DFT results

Compound, Case, Method, Remark, Result
amorphous In-Ga-Zn oxide (In:Ga:Zn = 3:2:1), "O atom (bonded to 2 In, 1 Ga and 1 Zn at 1.98 to 2.25 Å), defect-free, quenched sample 5", r2SCAN with semicore states, "such values missed their lab check; a learned potential made the glass; the sign means little, as η is near 1", ¹⁷O quadrupole coupling C_Q (eQV_zz/h) -1.95 MHz
amorphous In-Ga-Zn-O (In:Ga:Zn = 1:4:1), "O atom (bonded to 2 Ga; 2.85 Å from the defect) at an O vacancy holding one H (charge -1; as H on metal; the missing O was bonded to 3 Ga; nearest metals Ga at 1.7 Å, Ga at 1.7 Å, Ga at 1.7 Å, Ga at 3.5 Å and Ga at 3.7 Å)", HSE06 on r2SCAN geometries, "such values missed their lab check; a learned potential made the glass; metals trap two of the electrons, and in HSE06 such forms are almost never as stable as charge +1", ¹⁷O quadrupole coupling C_Q (eQV_zz/h) -6.18 MHz
amorphous In-Ga-Zn-O (In:Ga:Zn = 4:1:1), "O atom (bonded to 1 In, 1 Ga and 2 Zn; 3.78 Å from the defect) at interstitial H (charge -1; as H on metal; nearest metals Ga at 1.6 Å, Zn at 1.8 Å, In at 2.5 Å, Zn at 2.7 Å and Ga at 3.1 Å)", LAK on r2SCAN geometries, such values missed their lab check; a learned potential made the glass; usually not the lowest form at this charge; includes a lasting rearrangement of the glass, ¹⁷O quadrupole coupling C_Q (eQV_zz/h) -3.09 MHz
amorphous oxide of In and Ga in the atomic ratio 1:1, "O atom (bonded to 1 In and 2 Ga; 2.56 Å from the defect) at interstitial H (charge -1; as H on metal; nearest metals Ga at 1.8 Å, In at 2.1 Å, In at 2.3 Å, In at 3.0 Å and Ga at 3.3 Å)", r²SCAN, such values missed their lab check; a learned potential made the glass; usually not the lowest form at this charge, ¹⁷O quadrupole coupling C_Q (eQV_zz/h) 4.12 MHz; quadrupolar asymmetry parameter ηQ 0.41
amorphous oxide of In and Zn in the atomic ratio 1:3, "O atom (neighbours Zn at 1.92 Å (which has 3 O), Zn at 2.01 Å (4 O), Zn at 2.05 Å (4 O), Zn at 2.07 Å (6 O); 2.24 Å from the defect) at an O vacancy with one H 3.2 Å away (charge -1; as H on metal; the missing O was bonded to 4 Zn; the metals nearest to the vacant site are Zn at 1.5 Å, Zn at 1.6 Å, Zn at 2.0 Å, Zn at 2.7 Å and Zn at 3.2 Å)", HSE06 on r2SCAN geometries, "such values missed their lab check; a learned potential made the glass; it may ionize in a larger cell; metals trap two of the electrons, and in HSE06 such forms are almost never as stable as charge +1", ¹⁷O quadrupole coupling C_Q (eQV_zz/h) -2.87 MHz; quadrupolar asymmetry parameter ηQ 0.84
amorphous In-Ga-Zn-O (In:Ga:Zn = 10:1:1), "O atom (bonded to 3 In; to 3 In and 1 Zn without the defect; 2.25 Å from the defect) at an O vacancy (charge +2; the missing O was bonded to 4 In; nearest metals In at 2.1 Å, In at 2.4 Å, In at 2.4 Å, In at 2.7 Å and In at 3.6 Å)", r²SCAN, such values missed their lab check; a learned potential made the glass, ¹⁷O quadrupole coupling C_Q (eQV_zz/h) 5.03 MHz; quadrupolar asymmetry parameter ηQ 0.89
amorphous In-Ga-Zn-O (In:Ga:Zn = 5:1:6), "O atom (bonded to 2 In and 2 Zn; 3.96 Å from the defect) at interstitial H (charge -1; as H on metal; nearest metals In at 1.9 Å, In at 2.1 Å, Zn at 2.7 Å, Zn at 2.9 Å and In at 3.1 Å)", r²SCAN, such values missed their lab check; a learned potential made the glass; usually not the lowest form at this charge, ¹⁷O quadrupole coupling C_Q (eQV_zz/h) 3.11 MHz; quadrupolar asymmetry parameter ηQ 0.17
amorphous oxide of Ga and Zn in the atomic ratio 1:1, "O atom (bonded to 2 Ga; 2.80 Å from the defect) at an O vacancy with one H 2.2 Å away (charge -1; as H on metal; the missing O was bonded to 1 Ga and 3 Zn; the metals nearest to the vacant site are Ga at 1.5 Å, Zn at 1.7 Å, Zn at 1.8 Å, Zn at 2.0 Å and Ga at 3.3 Å)", HSE06 on r2SCAN geometries, "such values missed their lab check; a learned potential made the glass; metals trap two of the electrons; the sign means little, as η is near 1", ¹⁷O quadrupole coupling C_Q (eQV_zz/h) 4.39 MHz
amorphous In-Ga-Zn-O (In:Ga:Zn = 1:2:1), "O atom (bonded to 2 In and 1 Ga; 2.83 Å from the defect) at an O vacancy holding one H (charge +1; as H on metal; the missing O was bonded to 1 In and 2 Ga; nearest metals Ga at 1.8 Å, Ga at 2.2 Å, In at 3.3 Å, In at 3.4 Å and Ga at 3.5 Å)", LAK on r2SCAN geometries, such values missed their lab check; a learned potential made the glass, ¹⁷O quadrupole coupling C_Q (eQV_zz/h) 5.48 MHz
amorphous oxide of In and Zn in the atomic ratio 5:1, "O atom (bonded to 2 In and 1 Zn; 2.90 Å from the defect) at interstitial H (charge -1; as a hydroxyl; nearest metals Zn at 2.5 Å, Zn at 2.6 Å, In at 2.7 Å, In at 2.7 Å and In at 2.8 Å)", HSE06 on r2SCAN geometries, "such values missed their lab check; a learned potential made the glass; it may ionize in a larger cell; metals trap two of the electrons, and in HSE06 such forms are almost never as stable as charge +1", ¹⁷O quadrupole coupling C_Q (eQV_zz/h) 4.75 MHz
amorphous In-Ga-Zn-O (In:Ga:Zn = 1:3:6), "O atom (bonded to 1 In, 1 Ga and 1 Zn at 1.82 to 2.06 Å) (the highest in coupling of 3 such), defect-free, quenched sample 7", r2SCAN with semicore states, such values missed their lab check; a learned potential made the glass, ¹⁷O quadrupole coupling C_Q (eQV_zz/h) 5.60 MHz
amorphous In-Ga-Zn-O (In:Ga:Zn = 2:1:2), "O atom (bonded to 2 In, 1 Ga and 1 Zn; 2.60 Å from the defect) at interstitial H (charge -1; as H on metal; nearest metals Zn at 1.6 Å, Ga at 1.8 Å, In at 2.8 Å, In at 3.1 Å and In at 3.3 Å)", HSE06 on r2SCAN geometries, such values missed their lab check; a learned potential made the glass; usually not the lowest form at this charge, ¹⁷O quadrupole coupling C_Q (eQV_zz/h) -2.90 MHz
amorphous In-Ga-Zn-O (In:Ga:Zn = 3:1:2), "O atom (bonded to 3 In and 1 Zn; 3.45 Å from the defect) at an O vacancy holding one H (charge -1; as H on metal; the missing O was bonded to 1 In and 2 Zn; nearest metals Zn at 1.8 Å, Zn at 2.0 Å, In at 2.1 Å, In at 3.3 Å and Ga at 3.4 Å)", r²SCAN, "such values missed their lab check; a learned potential made the glass; it may ionize in a larger cell; metals trap two of the electrons, and in HSE06 such forms are almost never as stable as charge +1", ¹⁷O quadrupole coupling C_Q (eQV_zz/h) -1.65 MHz; quadrupolar asymmetry parameter ηQ 0.74
In₂O₃ with an amorphous structure, "O atom (bonded to 3 In; to 4 In without the defect; 1.52 Å from the defect) at an O vacancy (charge +2; the missing O was bonded to 4 In; nearest metals In at 2.4 Å, In at 2.4 Å, In at 2.4 Å, In at 2.5 Å and In at 3.1 Å)", HSE06 on r2SCAN geometries, such values missed their lab check; a learned potential made the glass, ¹⁷O quadrupole coupling C_Q (eQV_zz/h) 3.91 MHz
amorphous oxide of Ga and Zn in the atomic ratio 1:5, "O atom (bonded to 1 Ga and 3 Zn at 1.87 to 2.09 Å) (the lower in coupling of 2 such), defect-free, quenched sample 4", r2SCAN with semicore states, such values missed their lab check; a learned potential made the glass, ¹⁷O quadrupole coupling C_Q (eQV_zz/h) 2.22 MHz
amorphous oxide of In and Ga in the atomic ratio 2:1, "O atom (bonded to 4 In at 2.19 to 2.30 Å), defect-free, quenched sample 3", LAK on r2SCAN geometries, such values missed their lab check; a learned potential made the glass, ¹⁷O quadrupole coupling C_Q (eQV_zz/h) 1.54 MHz